Simulation summary

Crystal & Space group & System & Theory & Result \\
\hline
Ca2PbN2 & I4/mmm & - & PET-OMat-S (machine-learned potential) & lowest optical-branch frequency at the BZ center (negative for an imaginary mode) -52.13 1/cm \\
rhombohedral CaCSe3 & R-3c & - & DFT (PBEsol) & lowest optical-branch frequency at the BZ center (negative for an imaginary mode) -56.15 1/cm \\
tetragonal ordered Ga0.75Al0.25P & I-42m & - & DFT (PBEsol) & lowest optical-branch frequency at the BZ center (negative for an imaginary mode) 104.2 1/cm; orientation-averaged phonon thermal conductivity at 300 K 53.93 W m-1 K-1; lattice thermal conductivity perpendicular to the c axis at 300 K 54.65 W m-1 K-1; lattice thermal conductivity κ_L along c at 300 K 52.49 W m-1 K-1; directionally averaged lattice thermal conductivity at 300 K without isotope scattering 55.52 W m-1 K-1 \\
α-Ti & P63/mmc & at p = 9 GPa & GFN1-xTB (tight binding) & lowest optical-branch frequency at the BZ center (negative for an imaginary mode) 156.5 1/cm \\